rhombohedral Ga2 In2 S1 Te3 [R3m], neutral Ga antisite on the Te site (Ga_Te) (next to 6 Ga), 32-atom cell by DFT (PBEsol) → density of states within about 0.4 eV of the Fermi level 0.370 states/eV per atom
tetragonal Fe4 Ge2 Hf1 [P4_2/mnm] by r²SCAN+rVV10 → magnetic moment 1.38 μB/atom
sulvanite-type Cu3NbTe4, Nb-site Ge (Ge_Nb), 1 in 4 by HSE06 hybrid DFT → calculated widest gap near the Fermi level 1.022 eV, calculated gap between filled and empty levels 0.000 eV
Cd1 Cl2 F2 Rb2, thin (100)-oriented layer, about 9 Å thick (on the ordered crystal's own axes) by HSE12s → calculated band gap 5.57 eV